DFT results

We ran LAK ΔSCF on r2SCAN geometries on a Zn atom (neighbours O at 1.90, 1.97, 2.00 and 2.06 Å; nearest metal Zn at 3.18 Å; 2.22 Å from the defect) at interstitial H (charge +1; as a hydroxyl; nearest metals Zn at 2.2 Å, Zn at 2.6 Å, In at 2.6 Å, In at 2.7 Å and In at 2.8 Å) in amorphous mixed oxide of indium, gallium and zinc in the atomic proportions 4:2:3 (remark: not checked against measurements; a learned potential made the glass; without the cell's charged background, about 0.2 eV higher per unit of positive charge) and found that its EB(Zn 2p) − ⟨EB(Zn 2p, defect-free film)⟩ is 0.01 eV.

When Co impurity at the fcc Cu Σ9 (221)[1-10] symmetric tilt GB (1.3 at/nm² of solute) is calculated with PBEsol (remark: the same calculation in r2SCAN missed its lab check; the solute's site lies off the boundary plane), the ΔE_seg of the lowest-energy segregation site vs. the most stable bulk Cu site (negative = favourable) is 0.00 eV.

We ran HSE06 on r2SCAN geometries on an O atom (bonded to 2 In and 1 Ga; to 2 In, 1 Ga and 1 Zn without the defect; 2.37 Å from the defect) at interstitial H (charge -1; as H on metal; nearest metals Zn at 1.6 Å, In at 1.8 Å, Ga at 2.5 Å, Zn at 3.0 Å and In at 3.2 Å) in non-crystalline InGaZnO4 formed by cooling at 270 kelvin per picosecond (remark: such values missed their lab check; a learned potential made the glass; usually not the lowest form at this charge) and found that its ¹⁷O quadrupole coupling constant (C_Q) is 5.92 MHz.

When an O atom (bonded to 2 Ga and 2 Zn; 2.46 Å from the defect) at interstitial H (charge +1; as a hydroxyl; nearest metals Ga at 2.2 Å, Ga at 2.5 Å, Ga at 2.7 Å, In at 2.8 Å and Ga at 3.3 Å) in amorphous In-Ga-Zn oxide (In:Ga:Zn = 2:2:1) is calculated with r2SCAN (remark: such values missed their lab check; a learned potential made the glass), the ¹⁷O quadrupole coupling constant (C_Q) is -2.81 MHz and the EFG asymmetry parameter η is 0.66.